## Na3CrO4 (100) (#121), 7.5 Å film
DFT-PBEsol results
WF: 3.1 eV

## W2C, (11-20)-oriented slab, about 10 Å thick
SG4 results
WF: 3.7 eV

## ordered LaHf0.5Zr0.5Pt (001) (#72), 7.0 Å film
r2SCAN+SOC results
WF: 3.1 eV

## PtNi3Al4 (I4/mmm), (100) surface, 4.1 Å film
DFT-PBEsol results
WF: 4.9 eV

## YIr2GaSi (100) (#129), 4.1 Å film
DFT (r2SCAN) results
WF: 4.2 eV

## Ba2MgAu6Si (11-20) (#166), 13.5 Å film
DFT-PBEsol results
WF: 4.0 eV

## MnCu2Ga (Fm-3m), (110) surface, 8.3 Å film
BEEF-vdW results
WF: 4.6 eV

## Au4Ag3 (001) (#71), 10.0 Å film
hybrid DFT (HSE06) results
remark: doubtful
WF: 4.9 eV

## Sc3PdGa2, (101)-oriented slab, about 9 Å thick ({310} on the underlying cubic axes), with In for the outermost Ga
DFT (r2SCAN) results
WF: 3.5 eV

## Nb11Mo (010) (#65), 6.9 Å film
DFT-PBEsol results
WF: 4.7 eV

## BaCu2In (11-20) (#166), 4.5 Å film
hybrid DFT (HSE06) results
WF: 3.0 eV

## Ta3W3Mo2 (100) (#71), 8.0 Å film
hybrid DFT (HSE06) results
WF: 4.0 eV